DFT results

HISS run on HfZrO4 (Pc), La on Zr's site, net spin 3 μB at charge +2 and 2 μB at charge +1 (remark: the same atoms are lower as another defect; the spin is unsure; such values missed their lab check) finished: vertical emission energy if radiative (electron capture at charge +2) = 4.05 eV
DFT-HSE06 run on cubic Y₂O₃ (Ia3̄), substitutional Cu impurity at the Y site, on the Y site with 6 O neighbours at a mean 2.28 Å, net spin 2 μB at charge 0 and 1 μB at charge -1, in a metastable form at charge 0 (remark: such energies were too low in their lab check) finished: vertical emission energy if radiative (electron capture at charge 0) = 3.24 eV, vertical photoionization energy (electron release from charge -1) = 5.47 eV